First-principles data

[HSE06] baddeleyite (zirconia), nearest-neighbor O_i–Ta_Zr pair, in its lowest form at each charge (remark: not checked against measurements): lowest principal value of the elastic dipole (positive if it expands the crystal) (charge -1, Fermi level at the valence band top) = -8.8 eV, middle principal value of the elastic dipole (positive if it expands the crystal) (charge -1, Fermi level at the valence band top) = -4.2 eV, highest principal value of the elastic dipole (positive if it expands the crystal) (charge -1, Fermi level at the valence band top) = 1.8 eV
[r2SCAN] diamond cubic silicon (space group Fd-3m), nearest-neighbor Pt_Si–B_Si pair, in its lowest form at each charge: lowest principal value of the elastic dipole (positive if it expands the crystal) (charge -1, Fermi level at the valence band top) = -17.7 eV, middle principal value of the elastic dipole (positive if it expands the crystal) (charge -1, Fermi level at the valence band top) = -17.7 eV, highest principal value of the elastic dipole (positive if it expands the crystal) (charge -1, Fermi level at the valence band top) = -3.6 eV
[HSE06] HfZrO4 (space group Pc), F on O's site next to Ta on Hf's site, an ordered alloy, in its lowest form at each charge (remark: the pair may not be bound; the supercell may bias an open shell's anisotropy; not checked against measurements): lowest principal value of the elastic dipole (positive if it expands the crystal) (charge +1, Fermi level at the valence band top) = -5.6 eV, middle principal value of the elastic dipole (positive if it expands the crystal) (charge +1, Fermi level at the valence band top) = 0.2 eV, highest principal value of the elastic dipole (positive if it expands the crystal) (charge +1, Fermi level at the valence band top) = 1.2 eV
[DD-r2SCAN] monoclinic hafnium oxide (space group P21/c), nearest-neighbor S_O–C_O pair, in its lowest form at each charge (remark: not checked against measurements): lowest principal value of the elastic dipole (positive if it expands the crystal) (charge 0) = 2.3 eV, middle principal value of the elastic dipole (positive if it expands the crystal) (charge 0) = 5.9 eV, highest principal value of the elastic dipole (positive if it expands the crystal) (charge 0) = 25.5 eV
[r2SCAN] 2H-aluminum nitride, nearest-neighbor N_i–Zr_Al pair, in its lowest form at each charge (remark: not checked against measurements): lowest principal value of the elastic dipole (positive if it expands the crystal) (charge 0) = 12.2 eV, middle principal value of the elastic dipole (positive if it expands the crystal) (charge 0) = 29.4 eV, highest principal value of the elastic dipole (positive if it expands the crystal) (charge 0) = 30.5 eV
[r2SCAN] α-quartz SiO2 (space group P3221), Zr on Si's site next to a vacancy of O, in its lowest form at each charge (remark: the supercell may bias an open shell's anisotropy; not checked against measurements): lowest principal value of the elastic dipole (positive if it expands the crystal) (charge -1, Fermi level at the valence band top) = -0.4 eV, middle principal value of the elastic dipole (positive if it expands the crystal) (charge -1, Fermi level at the valence band top) = 5.2 eV, highest principal value of the elastic dipole (positive if it expands the crystal) (charge -1, Fermi level at the valence band top) = 7.7 eV
[HSE06] zinc-blende InP (space group F-43m), Sn on In's site next to a vacancy of P, in its lowest form at each charge: lowest principal value of the elastic dipole (positive if it expands the crystal) (charge 0) = -13.2 eV, middle principal value of the elastic dipole (positive if it expands the crystal) (charge 0) = -5.8 eV, highest principal value of the elastic dipole (positive if it expands the crystal) (charge 0) = 1.7 eV
[HSE06] wurtzite GaN (space group P63mc), Cd on Ga's site next to Zn on Ga's site, in its lowest form at each charge (remark: not checked against measurements): lowest principal value of the elastic dipole (positive if it expands the crystal) (charge -1, Fermi level at the valence band top) = 7.6 eV, middle principal value of the elastic dipole (positive if it expands the crystal) (charge -1, Fermi level at the valence band top) = 13.9 eV, highest principal value of the elastic dipole (positive if it expands the crystal) (charge -1, Fermi level at the valence band top) = 16.6 eV